Computed values

Within one-shot HSE06 on r²SCAN+rVV10 orbitals and geometries, a freestanding (110)-oriented rutile TiO<sub>2</sub> (P42/mnm) film 4 cation layers thick (2×1 cell, with 2 × (O replaced by 2 F) on each face per 38 Å² cell) (remark: not checked against measurements) is found to have a surface energy (mean of both faces, relative to the crystal and free HF and H2O at 0 K) of -0.5 J/m², an energy change from the bare film (per O replaced by 2 F, taking up HF and giving off H2O, negative if favorable) of -1.119 eV and a change in ionisation energy from the bare film (from the bulk band edge, mean of both faces) of 1.36 eV. Within harmonic transition-state theory on r²SCAN+rVV10//rev-vdW-DF2, the splitting of adsorbed cyclo[CH(SiI)CHCHCHCH] into surface-bound Cp and SiI fragments on the RhSi(011) slab terminated by silicon (MnP-type phase, cell edges b < a < c) (remark: the same calculation in rev-vdW-DF2 missed its lab check on barriers; further bonds break past the saddle) is found to have a log10 of the forward rate constant in s⁻¹ (200 °C) of 5.5, a log10 of the forward rate constant in s⁻¹ (300 °C) of 6.9, a log10 of the forward rate constant in s⁻¹ (400 °C) of 7.9 and a log10 of the backward rate constant in s⁻¹ (300 °C, per site at unit coverages) of 11.7. NaAuGe (Imm2) (r2SCAN structure, axes a < b < c) was studied in LAK, where its mean Fermi velocity equals 8.54 ×10⁵ m/s. The etch step (*O)3Sn(OH) + HF(g) → (*O)3SnF + H2O(g) (HF replacing OH; Sn in place of the reacting Si atom) on α-cristobalite SiO2(101) with 4.9 single silanols per nm² (1.63 nm² cell) was studied in r²SCAN+rVV10 (remark: not checked against measurements), where its reaction energy (from the separated reactants to the separated products) equals -0.10 eV, its reaction energy (from the separated reactants to the adsorbed products, before desorption) equals -0.84 eV and its desorption energy of the gaseous product equals 0.74 eV. Within HSE06 ΔSCF on r²SCAN+rVV10 geometries, a C atom (in C2H3O2; bonded to 3 H and C) of reacted acetic acid (split into C2H3O2 (on Al) and H (on N)) on clean AlN(10-10) slab (surface coverage 1.08 nm⁻²) (remark: its lab check passed, but had no case like this; other products may be lower) is found to have a core-level C 1s binding energy (from the vacuum level of the adsorbate-free surface, calibrated to one measured line) of 290.93 eV. A Zn atom (bonded to 4 O; 3.39 Å from the defect) at an O vacancy (charge 0; the missing O was bonded to 2 Ga and 2 Zn; nearest metals Ga at 1.4 Å, Ga at 1.6 Å, Zn at 2.1 Å, Zn at 2.5 Å and Zn at 3.3 Å) in amorphous multicomponent oxide with In, Ga and Zn cations in a mole ratio of 1:3:6 was studied in r2SCAN (remark: not checked against measurements; a learned potential made the glass; with the core hole its sign may differ), where its initial-state Zn 1s binding-energy shift (relative to its element's mean in the defect-free film) equals -0.10 eV and its initial-state Zn 1s binding-energy shift (relative to the same atom without the defect) equals -0.07 eV. Within PBEsol ΔSCF on r²SCAN+rVV10 geometries, an S atom (in C4H4S; bonded to C, and to 2 Mo of the surface) of reacted thiophene (rearranged) on bare Mo(110) (coverage 0.89 per nm²) (remark: not checked against measurements; other products may be lower) is found to have a core-level S 2p3/2 binding-energy shift (relative to S bonded to 2 C in gaseous thiophene, after adding the adsorbate-free surface's work function) of -2.68 eV. Within RPBE at r²SCAN's lattice, interstitial N in InGaZnO4 (P2/m) (Ga and Zn ordered in rows, charge 0, C1 but nearly Cs symmetry, local vibrational mode: the highest of 2, mainly a stretch of O-N) (remark: its lab check passed, but had no case like this) is found to have a harmonic wavenumber of 1151 cm-1. Within r2SCAN, an In atom (bonded to 6 O; 3.37 Å from the defect) at interstitial H (charge -1; as a hydroxyl; nearest metals Ga at 2.5 Å, Ga at 2.7 Å, In at 2.8 Å, In at 3.0 Å and Ga at 3.2 Å) in amorphous multicomponent oxide with In, Ga and Zn cations in a mole ratio of 2:3:1 (remark: not checked against measurements; a learned potential made the glass; it may ionize in a larger cell; metals trap two of the electrons, and in HSE06 such forms are almost never as stable as charge +1; without the cell's charged background, about 0.2 eV higher per unit of positive charge; with the core hole its sign may differ) is found to have an initial-state In 1s binding-energy shift (relative to its element's mean in the defect-free film) of -0.37 eV and an initial-state In 1s binding-energy shift (relative to the same atom without the defect) of -0.26 eV. Within ωB97M-V//r²SCAN+rVV10 with a CCSD(T) cluster correction, the reaction PH3(g) + Cl* → PH2* + HCl(g) (exchange with a surface group; the two bonds swap partners) at a surface Si atom that is rebonded to a step on Cl-covered Si(001)-2×1 with rebonded SB steps (4.73 nm² cell) (remark: not checked against measurements; a higher saddle may lie on the way; includes a rearrangement after desorption; the saddle covers only a later part of the step) is found to have an overall barrier (largest rise from any state to a later one, desorption included) of 1.20 eV. Ru(0001) with adsorbed CF<sub>3</sub>C(O)CHC(CF)O was studied in r²SCAN+rVV10//rev-vdW-DF2 (remark: the same calculation in rev-vdW-DF2 missed its lab check), where its formation energy (against H2O(g), CH4(g), HF(g) and H2(g)) equals 7.90 eV. Within LAK on r²SCAN geometries, a Ga atom (neighbours O at 1.82, 1.83, 1.89 and 1.93 Å; nearest metal Ga at 3.08 Å; 2.25 Å from the defect) at interstitial H (charge 0; as H on metal; nearest metals Ga at 1.8 Å, Ga at 2.2 Å, Ga at 2.6 Å, Ga at 2.8 Å and Ga at 3.4 Å) in a-Ga<sub>2</sub>O<sub>3</sub> (remark: a learned potential made the glass; this form is never the stable one in HSE06) is found to have a net s spin on the atom (in its PAW sphere) of -0.006 electrons, a net p spin on the atom (in its PAW sphere) of -0.009 electrons and a net d spin on the atom (in its PAW sphere) of 0.000 electrons. Within B2GP-PLYP-D3(BJ)//ωB97X-D3(BJ), the gas-phase dissociative electron attachment e⁻ + Hf(MeCp)(NMe2) → Hf(NMe2) + MeCp⁻ (remark: not checked against measurements; a ground state's spin is unsure) is found to have a thermochemical threshold energy at 0 K of 2.56 eV. a near-interface Ga vacancy with 3 added H in an amorphous Al<sub>2</sub>O<sub>3</sub>/amorphous InGaZnO<sub>4</sub> stack (at a depth of 0.4 Å in amorphous InGaZnO<sub>4</sub> from interface 1) was studied in HISS (remark: one site in one model; the defect moves or rebonds away from this site; includes a wider rearrangement of the stack; not checked against measurements), where its binding energy (positive if bound) relative to 3 free H atoms (charge +3 before and after) equals 13.45 eV and its binding energy (positive if bound) relative to 3 free H atoms (Fermi level at the VBM of amorphous InGaZnO4) equals 16.06 eV. Within ωB97M-V//ωB97X-D3(BJ), loss of neutral CF<sub>3</sub> on electron ionization of gas-phase As(CF<sub>3</sub>) to leave As⁺ and 2 free electrons (remark: not checked against measurements; an atom's spin-orbit lowering may be too small) is found to have a thermochemical threshold energy at 0 K of 12.02 eV. Within PBE0-D3(BJ)//ωB97X-D3(BJ), the gas-phase ligand exchange Pt(MeCp)(CH3)3 + AlH(CH3)2 → PtH(MeCp)(CH3)2 + Al(CH3)3 (remark: not checked against measurements) is found to have a transition-state enthalpy at 298 K (relative to the separated reactants, singlet path, step 2 of 2) of -3.3 kJ/mol. CCHCHCHCCHCHC(ads) → CHCHCHC(ads) + CCHCHC(ads) on N-covered Rh(111), initial N coverage 4.0 atoms nm⁻² (surface cell area 1.01 nm²) was studied in harmonic transition-state theory on r²SCAN+rVV10//rev-vdW-DF2 (remark: the same calculation in rev-vdW-DF2 missed its lab check on clean surfaces' barriers; the layer rearranges into a higher form than its reference, and a lower one may exist; the slab's lower magnetic state isn't used), where its log10 of the forward rate constant in s⁻¹ (200 °C) equals -1.8, its log10 of the forward rate constant in s⁻¹ (300 °C) equals 0.9, its log10 of the forward rate constant in s⁻¹ (400 °C) equals 2.8 and its log10 of the backward rate constant in s⁻¹ (300 °C, per site at unit coverages) equals 4.1. Within HSE06 ΔSCF on r²SCAN+rVV10 geometries, an Al atom (bonded to 3 C, and to 2 O of the surface) of intact adsorbed AlMe3 on (-111)-oriented monoclinic HfO<sub>2</sub> after surface hydroxylation (2.3 × 10¹⁴ terminal and 2.3 × 10¹⁴ bridging OH groups/cm²) (surface coverage 0.76 nm⁻²) (remark: its lab check passed, but had no case like this; its calibration, in a metal, may not carry over) is found to have a core-level Al 2p3/2 binding energy (from the vacuum level of the adsorbate-free surface, calibrated to one measured line) of 78.22 eV. Within r²SCAN+rVV10, the reaction SiHCl3(g) → SiHCl2* + Cl* (dissociative adsorption) at the two atoms of one dimer (bare Si and bare Si) on H-terminated Si(001)-(2×1) apart from the reaction site, with one subsurface Sn atom directly below the reaction site (2.36 nm² surface cell) (remark: this method missed its lab check on barriers) is found to have an activation barrier (from the adsorbed state) of 0.19 eV, a transition-state energy (relative to the separated reactants) of -0.20 eV, a reverse barrier of 2.22 eV and an overall barrier (largest rise from any state to a later one) of 0.19 eV. Within rev-vdW-DF2, SiH<sub>3</sub>* → SiH<sub>2</sub>* + H* on the Ni/Si-terminated NiSi(010) surface (lattice parameters b < a < c) (remark: not checked against measurements; a pose with a barely broken bond is lower) is found to have a reaction energy (each species adsorbed separately) of -0.71 eV. gaseous TeI3 (name: tellurium triiodide) was studied in CCSD(T)//ωB97X-D3(BJ) (remark: not checked against measurements), where its vertical ionization energy equals 7.75 eV, its adiabatic ionization energy equals 7.19 eV and its adiabatic electron affinity equals 3.78 eV. The reaction N-H* + SiH4 → N-SiH3* + H2 (first ligand exchange) on β-Si<sub>3</sub>N<sub>4</sub>(0001) with mixed NH<sub>2</sub> (6.0 per nm²) and NH (6.0 per nm²) termination (1.50 nm² surface cell) was studied in rev-vdW-DF2//r²SCAN+rVV10 (remark: not checked against measurements), where its adsorption energy before reaction (negative if bound) equals -0.18 eV, its reaction energy (from the separated reactants to the separated products) equals -0.55 eV, its reaction energy (from the separated reactants to the adsorbed products, before desorption) equals -0.61 eV and its desorption energy of the gaseous product equals 0.06 eV. scission of surface-bound CH<sub>3</sub>CO into surface-bound CH<sub>3</sub> and CO on Ir(211) was studied in rev-vdW-DF2, where its C-C distance in the transition state (breaking bond) equals 1.80 Å, its magnitude of the transition state's imaginary frequency (rigid slab) equals 365 cm-1, its net Bader charge on the adsorbate in the transition state equals -0.10 e and its zero-point correction to the forward barrier equals -0.05 eV. A Zn atom (bonded to 4 O; 2.56 Å from the defect) at interstitial H (charge -1; as a hydroxyl; nearest metals Zn at 2.5 Å, Zn at 2.6 Å, In at 2.6 Å, In at 2.8 Å and Ga at 2.8 Å) in amorphous multicomponent oxide with In, Ga and Zn cations in a mole ratio of 2:1:1 was studied in LAK on r²SCAN geometries (remark: such values missed their lab check; a learned potential made the glass; metals trap two of the electrons, and in HSE06 such forms are almost never as stable as charge +1; includes a lasting rearrangement of the glass; the sign means little, as η is near 1), where its quadrupole coupling C_Q of ⁶⁷Zn equals -9.7 MHz.